Calculated properties

Task: estimate the r²SCAN result for a (010) slab of R-niobium pentoxide (3.8 Å thin film).
Answer: surface energy σ 0.66 J/m^2

Task: estimate the PBEsol result for the (11-20) surface of ZrTa2SiC4 in P3m1 (5.0 Å film).
Answer: surface energy σ 1.92 J/m^2

Q: What does r2SCAN+D3(BJ)-ATM give for a thallium substitutional on mercury (TlHg) in ZnHgMgSe3 in P3m1 (substitution level 1/4) (remark: doubtful: the moment doesn't fit the electron count, so bands are partly filled on this k-mesh)?
A: The calculated largest gap near EF is 0.292 eV and the calculated E_LUMO − E_HOMO is 0.000 eV.

Task: estimate the PBEsol result for a neutral Si vacancy (next to 2 Si) in La3PtSi3 in P-1 (28-atom cell).
Answer: density of states within about 0.4 eV of the Fermi energy 0.799 states/eV per atom

Q: What does PBEsol give for a neutral Se vacancy (next to 2 Cd and 2 Zn) in Cd3HgZn2Se6 in Cm (36-atom cell)?
A: The calculated largest gap near EF is 0.927 eV and the calculated E_LUMO − E_HOMO is 0.927 eV.

Task: estimate the r²SCAN result for a neutral indium-site vacancy (VIn) in In3RuBa in Pm-3m (supercell size: 40 atoms).
Answer: average outward displacement of the defect's nearest neighbors 0.084 Å and maximum host-atom displacement 0.135 Å

Task: estimate the SOGGA result for a (010) slab of Cu6NiPt in C2/m (5.5 Å thin film).
Answer: WF 4.89 eV

Task: estimate the HSE06 result for a (010) slab of GaTi2Ge3 in Amm2 (10.9 Å thin film).
Answer: calculated VBM–CBM gap 0.00 eV

Q: What does r²SCAN give for a (0001) slab of Pd3Pt2Y in R-3m (14.0 Å thin film)?
A: The calculated VBM–CBM gap is 0.00 eV.

Task: estimate the N12 result for neutral antisite nickel on the germanium sublattice (NiGe) (site 2 of 4) in Ni5Pt3Ge5Si3 in Cm (supercell size: 32 atoms, reference: pure elements) (remark: doubtful: it includes the strain energy of another functional's geometry).
Answer: formation energy 1.54 eV

Task: estimate the MACE-MPA-0 (machine-learned potential) result for a neutral tellurium-site vacancy (VTe) in In2TeS4 in I4/m (supercell size: 28 atoms, reference: pure elements).
Answer: formation energy 0.14 eV

Task: estimate the rev-vdW-DF2 result for a silicon substitutional on aluminum (SiAl) in Al4Cu2Fe in I4/mmm (substitution level 1/20) (remark: doubtful: it includes the strain energy of another functional's geometry).
Answer: ΔE_sub 0.22 eV

Task: estimate the PET-OMat-S (machine-learned potential) result for Pd substituting for Pt (next to 4 Cu and 8 Pt) in WPt6Cu in P4/mmm (1 in 24).
Answer: ΔE_sub 0.01 eV

Task: estimate the rVV10 result for Pd2TeSeO6 in Cm.
Answer: bulk modulus B0 34 GPa

Q: What does TM give for a (110) slab of SnCr4S8 in F-43m (10.6 Å thin film)?
A: The density of states within about 0.2 eV of the Fermi energy is 0.259 states/eV per atom, the spin polarisation in the vicinity of the Fermi level is 99.90 % and the largest local magnetic moment (spin contribution) is 2.997 Bohr magnetons.

Task: estimate the TASK result for a (10-11) slab of hcp nickel (3.7 Å thin film).
Answer: magnetization M 0.82 μB/atom